Relaxed structures from a DFT study of these cases:
- an O vacancy with added H near the interface of monoclinic HfO2(001) on amorphous SiO2
- an O vacancy near the interface of monoclinic HfO2(001) on amorphous SiO2

They can include metastable forms and reference structures, such as a clean host or a free molecule. Learned potentials proposed many of the starting structures, and made any amorphous part.

A periodic cell (HHf50O177Si39, net moment 1 μB), relaxed in r2SCAN:
267
Lattice="11.4649 0 0 0.1224 11.5557 0 0 0 26.6217" pbc="T T T"
O 0.523 4.07 0.042
O 10.481 1.821 0.09
O 2.878 8.638 0.071
O 7.929 8.84 0.097
O 3.441 11.309 0.09
O 1.184 6.718 0.206
O 6.12 4.157 0.285
O 2.762 2.287 0.494
O 9.635 5.282 0.529
O 0.581 9.293 0.5
O 7.448 0.251 0.591
O 5.467 7.018 0.699
Hf 5.674 11.4 0.66
Hf 3.562 6.777 0.908
Hf 9.982 9.011 0.963
Hf 0.765 2.221 1.214
Hf 7.732 4.491 1.22
Hf 9.107 0.789 1.393
Hf 4.7 3.185 1.373
Hf 2.389 10.083 1.547
Hf 0.123 5.574 1.579
O 3.596 4.91 1.742
Hf 6.806 7.997 1.664
O 1.177 0.304 1.772
O 8.29 2.689 1.794
O 5.825 9.733 1.872
O 10.625 7.352 1.995
O 5.449 1.438 2.349
O 7.723 6.165 2.439
O 10.109 10.688 2.385
O 0.893 3.762 2.532
O 3.263 8.337 2.554
O 10.797 1.739 2.734
O 8.596 8.668 2.703
O 6.271 4.013 2.804
O 3.821 10.954 2.792
O 1.634 6.255 2.855
O 3.512 2.845 3.207
O 10.302 5.108 3.217
O 8.111 0.557 3.261
O 1.219 9.725 3.266
O 5.847 7.573 3.458
Hf 7.116 2.291 3.675
Hf 2.603 4.614 3.7
Hf 9.48 6.969 3.695
Hf 4.81 9.349 3.748
Hf 0.316 11.553 3.655
Hf 3.942 1.052 4.024
Hf 10.848 3.353 4.144
Hf 6.292 5.687 4.149
Hf 1.752 7.928 4.134
Hf 8.644 10.306 4.087
O 1.909 0.782 4.413
O 6.628 10.032 4.445
O 8.839 3.017 4.502
O 4.298 5.367 4.485
O 11.207 7.539 4.579
O 5.834 1.321 5.029
O 10.524 10.556 5.045
O 1.29 3.641 5.09
O 8.196 5.935 5.088
O 3.622 8.255 5.159
O 11.126 1.477 5.348
O 8.932 8.406 5.337
O 6.581 3.785 5.373
O 4.348 10.727 5.357
O 2.055 6.083 5.454
O 3.56 2.066 5.888
O 10.481 4.404 5.935
O 1.337 8.989 5.922
O 8.25 11.334 5.901
O 5.925 6.624 5.991
Hf 1.563 1.741 6.297
Hf 8.47 4.034 6.322
Hf 10.825 8.636 6.334
Hf 6.25 10.984 6.29
Hf 3.917 6.358 6.395
Hf 9.864 0.433 6.724
Hf 5.275 2.76 6.715
Hf 7.67 7.363 6.738
Hf 0.756 5.057 6.794
Hf 3.079 9.649 6.762
O 6.71 9.161 7.08
O 2.121 11.452 7.062
O 8.963 2.254 7.174
O 4.374 4.561 7.184
O 11.338 6.887 7.271
O 6.167 1.057 7.678
O 1.6 3.355 7.701
O 8.563 5.651 7.732
O 10.844 10.286 7.655
O 3.975 7.955 7.775
O 4.756 10.532 7.948
O 0.062 1.282 7.967
O 6.986 3.595 7.96
O 9.324 8.196 7.984
O 2.429 5.894 8.116
O 8.751 0.084 8.512
O 4.227 2.449 8.52
O 6.597 7.032 8.527
O 1.985 9.289 8.543
O 11.058 4.699 8.587
Hf 5.657 8.84 8.919
Hf 1.085 11.123 8.9
Hf 7.836 1.87 8.957
Hf 10.224 6.54 9.037
Hf 3.333 4.236 9.064
Hf 4.668 0.628 9.319
Hf 7.081 5.2 9.286
Hf 9.374 9.837 9.34
Hf 0.078 2.9 9.354
Hf 2.484 7.532 9.519
O 2.674 0.28 9.7
O 7.389 9.485 9.746
O 9.556 2.422 9.918
O 5.135 4.941 9.878
O 0.526 6.99 10.003
O 11.261 10.129 10.218
O 6.507 0.892 10.345
O 1.894 3.275 10.28
O 4.45 7.804 10.405
O 8.81 5.48 10.461
O 5.133 10.261 10.531
O 0.439 1.031 10.571
O 7.263 3.362 10.571
O 9.699 7.947 10.62
H 6.682 6.617 10.716
O 2.879 5.637 10.779
O 4.198 1.798 11.008
O 8.976 10.973 11.092
O 11.089 3.965 11.198
O 2.072 8.8 11.158
Hf 2.298 1.272 11.582
Hf 9.068 3.592 11.626
Hf 5.003 6.08 11.632
Hf 7.09 10.403 11.638
Hf 11.517 8.28 11.721
Hf 10.614 0.005 11.837
Hf 1.339 4.702 11.93
Hf 3.854 9.463 11.92
Hf 5.933 2.172 11.978
Hf 8.301 6.903 12.162
O 3.047 11.161 12.316
O 7.707 8.741 12.419
O 4.893 3.987 12.535
O 1.352 6.869 12.662
O 10.985 9.862 12.732
O 9.634 1.689 12.802
O 2.397 3.076 12.79
O 6.557 6.201 12.816
O 7.29 0.524 12.915
O 3.919 7.611 12.983
O 0.726 0.697 13.142
O 7.546 2.985 13.088
O 9.134 5.007 13.13
O 5.502 10.257 13.12
O 10.277 7.109 13.177
O 4.899 1.315 13.494
Si 3.644 3.796 13.557
O 0.269 4.782 13.615
Si 8.238 1.623 13.661
O 3.052 5.323 13.657
Si 2.625 6.894 13.655
Si 10.422 5.618 13.944
Si 5.236 11.441 14.226
O 1.591 9.852 14.287
Si 0.899 11.355 14.475
O 3.872 3.224 15.006
O 2.252 7.453 15.123
O 4 10.86 15.082
O 10.851 11.143 15.076
O 8.207 1.608 15.287
O 6.198 0.07 15.42
O 10.259 5.485 15.568
Si 1.579 8.852 15.58
O 1.656 0.458 15.685
O 8.957 9.313 15.735
Si 8.449 7.773 15.967
O 11.491 8.73 16.003
Si 10.403 9.948 16.08
Si 6.892 1.267 16.23
Si 2.99 11.101 16.294
O 5.97 2.604 16.429
Si 4.578 3.442 16.431
O 6.91 7.746 16.434
O 4.722 5.046 16.62
O 2.417 9.63 16.734
Si 10.368 5.912 17.134
O 9.274 7.111 17.23
O 3.538 0.29 17.548
O 3.513 2.924 17.526
O 0.38 6.476 17.478
O 4.663 7.597 17.58
O 10.386 10.56 17.556
O 7.237 0.713 17.713
Si 4.31 6.027 17.849
Si 6.15 8.239 17.771
O 6.369 9.825 17.854
O 2.765 5.907 18.234
O 10.104 4.758 18.282
Si 3.129 1.62 18.386
O 1.555 1.548 18.728
Si 7.067 11.011 18.714
Si 1.336 6.377 18.778
O 5.208 5.495 19.083
Si 10.118 10.636 19.136
O 6.711 7.643 19.183
O 8.508 10.625 19.375
O 1.443 7.785 19.547
O 10.723 0.417 19.668
O 4.041 1.685 19.703
Si 10.806 4.429 19.745
O 0.711 5.291 19.798
Si 0.458 1.466 19.926
O 10.825 9.383 19.886
O 5.975 11.297 19.872
O 11.186 2.89 19.986
Si 6.228 6.337 20.001
O 7.49 5.417 20.345
Si 0.813 8.943 20.462
O 1.874 10.18 20.46
Si 4.891 0.739 20.694
O 9.878 4.827 21.012
O 1.277 1.044 21.283
O 5.435 6.715 21.374
O 5.948 1.658 21.491
Si 8.397 4.986 21.608
Si 2.266 11.252 21.63
O 3.876 11.534 21.603
O 5.246 4.118 21.951
O 0.629 8.472 22.01
O 7.792 3.576 22.198
Si 6.293 2.953 22.371
Si 5.034 5.63 22.506
O 8.335 6.177 22.729
O 1.765 10.587 23.045
O 3.543 5.769 23.052
Si 0.778 9.31 23.389
O 6.001 5.799 23.794
O 6.057 2.432 23.896
O 10.795 9.792 23.906
Si 7.382 6.578 23.998
O 10.125 0.675 24.308
O 1.689 4.682 24.345
O 7.088 8.138 24.257
O 11.237 2.961 24.404
Si 3.21 5.155 24.525
O 8.29 10.369 24.464
O 3.518 1.403 24.576
O 1.33 8.366 24.581
O 10.68 5.472 24.75
Si 9.817 10.731 24.771
Si 4.795 2.406 24.884
O 4.126 3.865 24.9
Si 0.318 4.341 25.055
Si 11.083 1.586 25.192
O 8.11 5.998 25.335
Si 7.267 9.399 25.278
O 1.114 1.035 25.657
O 3.455 6.213 25.665
O 5.94 10.199 25.689
Si 9.666 6.192 25.778
Si 2.746 1.072 25.968
O 10.123 7.703 25.994
Si 1.378 8.199 26.183
O 5.2 1.819 26.36
O 9.978 10.738 26.391

A periodic cell (HHf50O177Si39, charge +3), relaxed in r2SCAN:
267
Lattice="11.4649 0 0 0.1224 11.5557 0 0 0 26.6217" pbc="T T T"
O 0.531 4.082 0.03
O 10.473 1.847 0.08
O 2.891 8.642 0.069
O 7.942 8.857 0.116
O 3.431 11.316 0.083
O 1.194 6.733 0.207
O 6.107 4.155 0.283
O 2.77 2.289 0.499
O 0.594 9.306 0.486
O 7.439 0.265 0.612
O 9.651 5.29 0.554
Hf 5.67 11.401 0.631
O 5.499 7.003 0.723
Hf 3.585 6.784 0.876
Hf 10 9.021 0.946
Hf 0.768 2.24 1.181
Hf 7.727 4.509 1.198
Hf 4.689 3.189 1.344
Hf 9.116 0.795 1.366
Hf 2.395 10.095 1.517
Hf 0.134 5.588 1.554
Hf 6.831 8.006 1.661
O 1.175 0.312 1.767
O 8.281 2.704 1.795
O 3.595 4.922 1.751
O 5.84 9.733 1.885
O 10.639 7.365 2.011
O 5.462 1.468 2.365
O 10.119 10.705 2.398
O 0.907 3.775 2.527
O 7.751 6.17 2.465
O 3.278 8.354 2.558
O 10.804 1.759 2.724
O 8.613 8.678 2.728
O 6.281 4.048 2.804
O 3.834 10.969 2.778
O 1.637 6.27 2.858
O 3.516 2.852 3.211
O 10.327 5.121 3.239
O 8.125 0.565 3.276
O 1.228 9.732 3.258
O 5.872 7.577 3.485
Hf 0.202 0 3.611
Hf 7.121 2.301 3.632
Hf 2.622 4.625 3.662
Hf 9.497 6.968 3.681
Hf 4.821 9.348 3.715
Hf 3.965 1.058 3.991
Hf 10.862 3.359 4.109
Hf 6.316 5.694 4.143
Hf 1.766 7.939 4.098
Hf 8.655 10.315 4.065
O 1.924 0.791 4.41
O 8.853 3.035 4.497
O 4.318 5.382 4.502
O 6.647 10.023 4.464
O 11.221 7.558 4.582
O 5.852 1.308 5.034
O 10.535 10.54 5.046
O 1.297 3.642 5.101
O 8.216 5.921 5.136
O 3.638 8.244 5.162
O 11.132 1.465 5.33
O 4.359 10.726 5.345
O 6.587 3.776 5.361
O 2.059 6.083 5.447
O 8.934 8.384 5.388
O 3.577 2.076 5.891
O 1.355 9.003 5.91
O 8.273 11.304 5.939
O 10.5 4.392 5.962
O 5.962 6.607 6.061
Hf 1.581 1.742 6.242
Hf 8.492 4.041 6.28
Hf 10.846 8.665 6.291
Hf 6.272 10.961 6.266
Hf 3.935 6.363 6.359
Hf 9.901 0.426 6.675
Hf 5.308 2.74 6.664
Hf 0.779 5.062 6.746
Hf 3.099 9.673 6.707
Hf 7.705 7.346 6.769
O 2.128 11.467 7.049
O 8.963 2.228 7.143
O 6.725 9.12 7.13
O 4.403 4.553 7.199
O 11.332 6.886 7.251
O 6.194 1.056 7.667
O 1.656 3.388 7.73
O 10.866 10.3 7.651
O 8.597 5.636 7.824
O 3.996 7.975 7.776
O 7.002 3.597 7.925
O 4.778 10.518 7.93
O 0.083 1.325 7.951
O 2.453 5.923 8.076
O 9.35 8.203 8.06
O 4.262 2.432 8.535
O 1.99 9.322 8.502
O 8.82 0.077 8.56
O 11.109 4.725 8.635
O 6.628 6.997 8.702
Hf 7.877 1.841 8.864
Hf 3.286 4.173 8.941
Hf 5.663 8.789 8.915
Hf 1.058 11.138 8.854
Hf 10.305 6.558 8.98
Hf 4.659 0.587 9.259
Hf 7.047 5.118 9.267
Hf 9.382 9.847 9.345
Hf 0.119 2.898 9.367
Hf 2.495 7.608 9.39
O 2.675 0.245 9.678
O 7.401 9.474 9.771
O 9.582 2.506 9.875
O 0.556 7.149 9.896
O 5.147 4.952 9.991
O 11.25 10.118 10.217
O 6.556 0.739 10.277
O 1.955 3.161 10.325
O 4.417 7.666 10.435
O 0.405 0.998 10.55
O 7.262 3.221 10.475
O 5.099 10.186 10.504
O 2.765 5.537 10.673
O 8.419 5.505 10.788
O 9.756 7.838 10.824
O 4.288 1.629 11.049
O 2.135 8.851 11.113
O 8.943 10.855 11.202
O 11.15 3.968 11.258
Hf 2.285 1.18 11.53
Hf 7.004 10.513 11.52
Hf 9.129 3.591 11.611
Hf 4.414 5.899 11.643
Hf 0.206 8.28 11.71
Hf 6.077 2.185 11.787
Hf 3.86 9.45 11.945
Hf 10.735 11.514 11.859
Hf 1.473 4.515 12.078
O 7.226 8.458 12.272
Hf 8.761 6.91 12.43
O 3.088 11.145 12.372
O 4.97 3.864 12.513
O 1.45 6.842 12.573
O 10.973 9.795 12.716
O 7.193 0.681 12.847
O 9.602 1.678 12.769
O 2.523 2.848 12.847
O 7.58 3.092 13.033
O 3.964 7.653 13.039
O 0.712 0.611 13.108
O 9.389 4.962 13.139
O 5.536 10.442 13.097
H 6.884 8.44 13.182
O 3.199 5.354 13.311
O 10.583 7.039 13.32
O 4.775 1.553 13.589
Si 3.976 3.052 13.573
Si 8.218 1.713 13.653
Si 2.65 6.856 13.663
O 0.492 4.685 13.75
Si 10.637 5.508 14.074
Si 5.059 0.006 14.253
O 8.085 7.042 14.318
O 1.591 9.784 14.257
Si 0.866 11.278 14.465
O 10.808 11.068 15.024
O 3.841 3.46 15.075
O 2.222 7.378 15.118
O 3.965 10.936 15.062
O 8.188 1.69 15.262
O 6.17 0.23 15.377
O 8.946 9.193 15.516
O 10.386 5.31 15.635
Si 1.571 8.804 15.58
O 1.595 0.415 15.663
Si 8.257 7.726 15.783
O 11.485 8.694 15.981
Si 10.332 9.854 16.016
Si 6.884 1.383 16.257
Si 2.949 11.111 16.308
O 5.977 2.727 16.404
O 6.784 7.855 16.393
Si 4.584 3.575 16.506
O 4.761 5.161 16.725
O 2.435 9.606 16.696
O 9.107 6.98 16.958
Si 10.285 5.887 17.159
O 3.49 0.344 17.527
O 10.203 10.445 17.486
O 3.528 2.982 17.554
O 0.226 6.569 17.562
O 4.604 7.702 17.649
O 7.2 0.782 17.711
Si 6.11 8.313 17.789
O 6.352 9.9 17.843
Si 4.248 6.136 17.93
O 2.675 5.975 18.158
O 10.006 4.773 18.321
Si 3.1 1.676 18.394
O 1.523 1.627 18.694
Si 7.035 11.073 18.732
Si 1.262 6.392 18.798
Si 10.068 10.622 19.085
O 5.088 5.622 19.207
O 6.712 7.686 19.167
O 8.471 10.69 19.389
O 10.732 0.402 19.507
O 1.405 7.771 19.601
O 3.999 1.712 19.711
Si 10.755 4.422 19.762
O 0.686 5.242 19.77
O 10.783 9.383 19.846
Si 0.411 1.476 19.876
O 5.931 11.344 19.87
O 11.089 2.87 19.976
Si 6.216 6.417 20.047
O 7.471 5.47 20.354
Si 0.758 8.952 20.47
O 1.828 10.178 20.456
Si 4.84 0.767 20.71
O 9.862 4.855 21.037
O 1.21 1.04 21.238
O 5.89 1.686 21.509
O 5.495 6.803 21.458
O 3.698 0 21.6
Si 8.374 5.003 21.613
Si 2.212 11.265 21.613
O 5.253 4.173 21.952
O 0.549 8.502 22.019
O 7.779 3.579 22.175
Si 6.276 2.984 22.364
Si 5.047 5.676 22.53
O 8.316 6.16 22.773
O 1.714 10.616 23.04
O 3.544 5.795 23.052
Si 0.749 9.328 23.392
O 6.054 2.473 23.899
O 5.977 5.799 23.855
Si 7.367 6.563 24.035
O 10.781 9.788 23.97
O 10.115 0.69 24.31
O 1.679 4.726 24.337
O 7.102 8.13 24.287
O 11.243 2.977 24.387
Si 3.208 5.165 24.509
O 8.274 10.395 24.491
O 3.517 1.405 24.567
O 1.339 8.377 24.569
O 10.662 5.478 24.756
Si 9.803 10.755 24.786
Si 4.789 2.417 24.873
O 4.094 3.864 24.929
Si 0.315 4.358 25.035
Si 11.077 1.608 25.175
Si 7.271 9.398 25.283
O 8.092 5.993 25.392
O 1.107 1.069 25.677
O 3.468 6.218 25.66
O 5.934 10.181 25.708
Si 9.658 6.191 25.789
Si 2.745 1.083 25.953
O 10.122 7.7 26.017
Si 1.39 8.208 26.163
O 5.194 1.813 26.355
O 9.964 10.773 26.416

A periodic cell (HHf50O177Si39, charge +3), relaxed in r2SCAN:
267
Lattice="11.4649 0 0 0.1224 11.5557 0 0 0 26.6217" pbc="T T T"
O 0.531 4.079 0.029
O 10.481 1.839 0.077
O 2.89 8.639 0.064
O 7.944 8.859 0.113
O 3.437 11.315 0.079
O 1.188 6.732 0.2
O 6.112 4.155 0.279
O 2.775 2.289 0.495
O 0.596 9.308 0.48
O 7.444 0.261 0.612
O 9.661 5.288 0.556
Hf 5.673 11.4 0.639
O 5.496 7.004 0.724
Hf 3.582 6.786 0.888
Hf 10.004 9.022 0.944
Hf 0.775 2.239 1.18
Hf 7.732 4.509 1.192
Hf 4.698 3.189 1.347
Hf 9.12 0.796 1.364
Hf 2.401 10.095 1.512
Hf 0.141 5.587 1.554
O 3.603 4.919 1.75
Hf 6.835 8.002 1.657
O 1.183 0.312 1.761
O 8.288 2.705 1.788
O 5.846 9.73 1.883
O 10.645 7.366 2.003
O 5.47 1.466 2.364
O 10.126 10.705 2.391
O 0.917 3.775 2.525
O 7.757 6.17 2.458
O 3.287 8.357 2.553
O 10.812 1.76 2.72
O 8.619 8.679 2.719
O 6.288 4.047 2.8
O 1.654 6.273 2.848
O 3.844 10.97 2.772
O 3.525 2.851 3.21
O 10.338 5.124 3.238
O 8.136 0.569 3.275
O 1.236 9.733 3.252
O 5.882 7.578 3.485
Hf 0.211 0.001 3.608
Hf 7.129 2.303 3.633
Hf 2.632 4.626 3.66
Hf 9.504 6.972 3.676
Hf 4.831 9.349 3.715
Hf 3.973 1.057 3.991
Hf 10.871 3.36 4.107
Hf 6.325 5.693 4.14
Hf 1.776 7.941 4.095
Hf 8.662 10.315 4.06
O 1.933 0.79 4.406
O 8.863 3.039 4.49
O 4.327 5.381 4.497
O 6.654 10.032 4.454
O 11.23 7.565 4.572
O 5.861 1.31 5.03
O 10.544 10.544 5.039
O 1.309 3.643 5.099
O 8.225 5.926 5.126
O 3.648 8.244 5.158
O 11.143 1.47 5.327
O 4.368 10.727 5.344
O 6.597 3.775 5.359
O 2.07 6.083 5.439
O 8.941 8.389 5.371
O 3.586 2.074 5.89
O 1.366 9.007 5.904
O 8.283 11.301 5.937
O 10.511 4.394 5.956
O 5.97 6.598 6.058
Hf 1.592 1.743 6.242
Hf 8.502 4.041 6.278
Hf 10.853 8.677 6.279
Hf 6.282 10.962 6.265
Hf 3.945 6.361 6.358
Hf 9.906 0.439 6.672
Hf 5.316 2.737 6.665
Hf 0.795 5.057 6.738
Hf 3.111 9.672 6.706
Hf 7.713 7.351 6.757
O 2.14 11.468 7.045
O 8.969 2.236 7.14
O 6.72 9.117 7.108
O 4.409 4.548 7.196
O 11.351 6.888 7.23
O 10.878 10.31 7.641
O 6.204 1.053 7.66
O 1.668 3.385 7.729
O 8.603 5.638 7.809
O 4.005 7.974 7.77
O 7.005 3.595 7.928
O 4.786 10.518 7.941
O 0.094 1.332 7.95
O 9.365 8.213 8.03
O 2.466 5.919 8.073
O 4.276 2.429 8.541
O 2.001 9.324 8.497
O 8.843 0.101 8.552
O 11.119 4.725 8.623
O 6.641 7.005 8.692
Hf 1.078 11.144 8.85
Hf 7.877 1.847 8.879
Hf 3.293 4.168 8.943
Hf 10.324 6.562 8.945
Hf 5.677 8.796 8.916
Hf 4.691 0.583 9.273
Hf 7.04 5.124 9.252
Hf 9.392 9.867 9.32
Hf 0.118 2.903 9.369
Hf 2.511 7.608 9.383
O 2.692 0.244 9.682
O 7.415 9.508 9.719
O 9.582 2.515 9.882
O 0.573 7.146 9.884
O 5.138 4.966 9.977
O 11.267 10.125 10.206
O 6.572 0.77 10.267
O 1.949 3.172 10.333
O 4.427 7.662 10.43
O 0.416 1.007 10.549
O 7.269 3.254 10.498
O 5.144 10.168 10.533
O 2.751 5.544 10.687
O 8.436 5.546 10.742
O 9.791 7.857 10.751
O 4.289 1.632 11.058
O 2.153 8.845 11.108
O 8.96 10.851 11.188
O 11.136 3.983 11.262
Hf 2.294 1.181 11.53
Hf 9.117 3.602 11.622
Hf 4.407 5.9 11.64
Hf 7.065 10.34 11.611
Hf 0.232 8.303 11.686
Hf 6.094 2.137 11.784
Hf 10.741 11.522 11.842
Hf 3.884 9.453 11.955
Hf 1.459 4.519 12.091
O 7.387 8.447 12.238
Hf 8.724 7.015 12.26
O 3.061 11.132 12.366
O 4.98 3.878 12.5
O 1.415 6.866 12.606
O 10.998 9.808 12.705
O 9.609 1.684 12.762
O 7.213 0.633 12.864
O 2.523 2.856 12.859
O 3.951 7.644 13.031
O 0.699 0.62 13.127
O 7.573 3.063 13.05
O 9.303 5.007 13.13
O 5.503 10.448 13.118
O 3.172 5.355 13.315
O 10.491 7.102 13.311
O 4.791 1.569 13.586
Si 3.99 3.069 13.559
Si 8.226 1.681 13.65
O 0.423 4.733 13.737
Si 2.64 6.863 13.667
Si 10.566 5.568 14.035
Si 5.055 0.022 14.26
O 1.59 9.789 14.277
O 8.038 6.816 14.531
Si 0.848 11.274 14.471
H 7.77 5.908 14.726
O 10.786 11.034 15.028
O 3.879 3.487 15.065
O 2.25 7.386 15.135
O 3.935 11.012 15.074
O 8.209 1.674 15.265
O 6.159 0.246 15.396
O 8.987 9.071 15.427
O 10.293 5.365 15.608
Si 1.598 8.809 15.595
O 1.541 0.41 15.699
Si 8.272 7.716 15.941
O 11.515 8.68 16.018
Si 10.332 9.803 15.993
Si 6.897 1.396 16.255
Si 2.927 11.142 16.325
O 6.02 2.766 16.391
Si 4.617 3.6 16.495
O 6.801 7.864 16.504
O 4.799 5.188 16.728
O 2.458 9.619 16.708
O 9.132 6.983 17.094
Si 10.305 5.854 17.168
O 3.57 3.007 17.549
O 0.272 6.49 17.529
O 10.064 10.346 17.46
O 3.457 0.37 17.554
O 7.203 0.813 17.72
O 4.594 7.723 17.691
Si 4.271 6.143 17.948
Si 6.082 8.361 17.869
O 6.343 9.941 17.866
O 2.706 5.951 18.191
O 10.016 4.729 18.312
Si 3.102 1.722 18.401
O 1.522 1.728 18.689
Si 1.274 6.342 18.8
Si 7.032 11.118 18.752
Si 10.046 10.607 19.057
O 5.128 5.637 19.215
O 6.683 7.755 19.25
O 10.771 0.379 19.37
O 8.463 10.735 19.421
O 1.357 7.729 19.595
O 3.986 1.751 19.729
Si 0.399 1.47 19.838
Si 10.747 4.389 19.768
O 0.697 5.179 19.757
O 10.768 9.383 19.835
O 5.92 11.383 19.878
O 11.026 2.829 20.001
Si 6.217 6.446 20.09
O 7.486 5.513 20.373
O 1.827 10.135 20.439
Si 0.736 8.928 20.461
Si 4.818 0.791 20.722
O 9.866 4.868 21.034
O 1.178 0.998 21.196
O 5.865 1.694 21.54
O 5.481 6.814 21.491
Si 8.382 5.014 21.625
Si 2.193 11.237 21.589
O 3.796 11.554 21.581
O 5.256 4.184 21.961
O 0.525 8.486 22.011
O 7.78 3.583 22.163
Si 6.277 2.995 22.378
Si 5.042 5.677 22.557
O 8.322 6.156 22.796
O 1.697 10.599 23.019
O 3.538 5.795 23.069
Si 0.734 9.314 23.384
O 6.071 2.495 23.917
O 5.979 5.795 23.876
O 10.768 9.778 23.96
Si 7.368 6.562 24.055
O 10.124 0.683 24.302
O 1.675 4.716 24.337
O 7.101 8.13 24.291
O 11.237 2.973 24.385
Si 3.2 5.161 24.524
O 8.269 10.399 24.487
O 3.532 1.405 24.565
O 1.333 8.372 24.562
O 10.657 5.475 24.754
Si 9.8 10.752 24.781
Si 4.799 2.421 24.881
O 4.093 3.864 24.934
Si 0.309 4.353 25.036
Si 11.082 1.602 25.172
Si 7.269 9.402 25.285
O 8.091 5.993 25.412
O 1.116 1.068 25.665
O 3.46 6.215 25.671
O 5.932 10.184 25.709
Si 9.663 6.191 25.795
Si 2.753 1.082 25.95
O 10.124 7.702 26.011
Si 1.389 8.207 26.158
O 5.202 1.813 26.36
O 9.965 10.771 26.409
